formula & space group & case & method & remark & ΔE$_f$ [eV] \\
\hline
InGa$_6$P$_2$As$_5$ & Cm, #8 & neutral Ga vacancy defect (site 6 of 6), 42-atom cell, from the pure elements & PBEsol & doubtful & 3.1 \\
ordered VMn$_2$Ge$_{0.5}$Si$_{0.5}$ & P4/mmm, #123 & neutral antisite vanadium on the Ge sublattice, 32-atom cell, from the pure elements & r²SCAN & doubtful: it includes the strain energy of another functional's geometry & -0.3 \\
HfTiGe & P4/nmm & neutral Ti-on-Ge antisite, 24-atom cell, from the pure elements & PBEsol & - & 3.5 \\
ScFe$_2$SnO$_6$ & R3, #146 & neutral native Sc interstitial, 40-atom cell, from the pure elements & r²SCAN & doubtful: the reference from which the result counts may be unsound & -2.0 \\
Rb2AuCl & R-3m & neutral Cl vacancy, 28-atom cell, from the pure elements & PBEsol+D3(BJ) & doubtful: the run may have ended in a false, metastable or unconverged electronic or spin state & 4.9 \\
LiGaAs$_2$O$_7$ & C2, #5 & neutral O vacancy defect (site 1 of 4), 33-atom cell, from the pure elements & SevenNet-0+D3(BJ) (machine-learned potential) & - & 2.8 \\
Cd$_6$ZnS$_7$ & I$\bar{4}$m2, #119 & neutral S vacancy defect (site 1 of 4), 28-atom cell, from the pure elements & HSE06 & - & 2.9 \\
In$_4$Ga$_3$Sb$_7$ & R3, #146 & neutral Ga vacancy defect, 28-atom cell, from the pure elements & PBEsol & - & 2.2 \\
TaIr2Ga & P4/mmm & neutral H interstitial, 32-atom cell, from the pure elements & LDA & doubtful: it includes the strain energy of another functional's geometry & -0.3 \\
Hf2ZrRhAu2Al3 & Amm2 & neutral H interstitial, 36-atom cell, from the pure elements & r2SCAN+SOC & doubtful: it includes the strain energy of another functional's geometry & 0.1 \\
La$_8$Rh$_3$Co & R$\bar{3}$m, #166 & neutral La vacancy defect (next to 3 Rh), 24-atom cell, from the pure elements & SCAN+rVV10 & doubtful: it includes the strain energy of another functional's geometry & 2.5 \\
Sc$_6$InN$_7$ & R$\bar{3}$, #148 & neutral N vacancy defect (next to 1 In and 5 Sc), 28-atom cell, from the pure elements & PBEsol & - & 2.8 \\
SnPt3Se8 & P-3m1 & neutral Pt vacancy (site 2 of 2), 36-atom cell, from the pure elements & rVV10 & - & 2.8 \\
Mn$_2$IrRhCo$_2$Al$_2$ & P$\bar{4}$m2, #115 & neutral antisite Mn on the Rh sublattice, 32-atom cell, from the pure elements & r²SCAN & doubtful & 1.6 \\
FeNi9Zn2 & P4/mmm & neutral Fe-on-Zn antisite, 48-atom cell, from the pure elements & BEEF-vdW & doubtful: it includes the strain energy of another functional's geometry & -0.1 \\
Cd$_3$Zn$_3$S$_4$Se$_2$ & P$\bar{4}$m2, #115 & neutral Se vacancy defect, 24-atom cell, from the pure elements & r2SCAN+D3(BJ)-ATM & - & 3.1 \\